First-principles data

We ran RPBE//rev-vdW-DF2 on the reaction Mo(C6H6)2* → Mo(cyclo[CCHCHCHCHCH])(C6H6)* + H* on Mo(110) precovered with 4.6 NH per nm² (surface cell area 1.75 nm²) and found that its change in transition-state energy from the clean surface, with both energies relative to the gas is 0.89 eV.
We ran optB88-vdW//rev-vdW-DF2 on the IrF dissociation step (IrF(a) → Ir(a) + F(a)) on Ir(111) with an existing silicon adlayer of 16.5 atoms/nm² (surface cell area 1.03 nm²) (remark: the same calculation in rev-vdW-DF2 missed its lab check on clean surfaces' barriers; the layer has a lower arrangement that the search missed; the barrier may be far too high, as the path may not begin at the reactant's lowest pose; the surface itself rearranges; counts from the reactant's rearranged layer; the top may be too high, as its layer is in a higher form than the reactant's; the layer is metastable) and found that its change in transition-state energy from the clean surface, with both energies relative to the gas is -2.28 eV.
We ran r2SCAN+rVV10//rev-vdW-DF2 on the reaction Ru(Me-amd)2(CO)2* → Ru(Me-amd)(CO)2* + Me-amd* on Ru(0001) precovered with 5.0 H per nm² (1.59 nm² cell, Me-amd: N,N'-dimethylacetamidinate) (remark: the same calculation in rev-vdW-DF2 missed its lab check on clean surfaces' barriers; the search may have missed a lower arrangement of the layer; DFT didn't follow the whole path; the clean surface's value is doubtful) and found that its change in transition-state energy from the clean surface, with both energies relative to the gas is 0.08 eV.
When the reaction Rh(cod)(Cp)* → Rh(cyclo[CH2CH2CHCHCH2CHCHCH])(Cp)* + H* on Rh(111) precovered with 10.2 H per nm² (1.57 nm² cell, cod: 1,5-cyclooctadiene) is calculated with RPBE//rev-vdW-DF2, the change in transition-state energy from the clean surface, with both energies relative to the gas is 0.03 eV.
When the reaction Mo((CH3)3CN)2(N(CH3)2)2* → Mo((CH3)3CN)(N(CH3)2)2* + (CH3)3CN* on Si-terminated tetragonal MoSi2(112) precovered with 15.7 Si per nm² (surface cell area 1.65 nm²) is calculated with optB88-vdW//rev-vdW-DF2 (remark: the same calculation in rev-vdW-DF2 missed its lab check on clean surfaces' barriers; the surface itself rearranges; the layer rearranges into a lower form than its reference; the search may have missed a lower arrangement of the layer; the layer is metastable; the clean surface was searched harder than the layer; only an estimate, as no saddle converged; it binds differently on the clean surface; the clean surface's value is doubtful), the change in transition-state energy from the clean surface, with both energies relative to the gas is -0.62 eV.
We ran optB88-vdW//rev-vdW-DF2 on the reaction AlH3(N(CH3)3)* → AlH3* + N(CH3)3* on Al/Ni-terminated NiAl(110) precovered with 6.4 Cl per nm² (surface cell area 0.94 nm²) (remark: the same calculation in rev-vdW-DF2 missed its lab check on clean surfaces' barriers; the search may have missed a lower arrangement of the layer; only an estimate, as no saddle converged; the clean surface's value is doubtful) and found that its change in transition-state energy from the clean surface, with both energies relative to the gas is -0.04 eV.
We ran r2SCAN+rVV10//rev-vdW-DF2 on the reaction Al(CH3)3* → Al(CH3)2* + CH3* on Al-terminated θ-CuAl2(001) precovered with 6.8 CH3 per nm² (1.46 nm² cell) (remark: the same calculation in rev-vdW-DF2 missed its lab check on clean surfaces' barriers; the surface itself rearranges; the layer rearranges into a higher form than its reference, and a lower one may exist; it binds differently on the clean surface) and found that its change in transition-state energy from the clean surface, with both energies relative to the gas is 1.30 eV.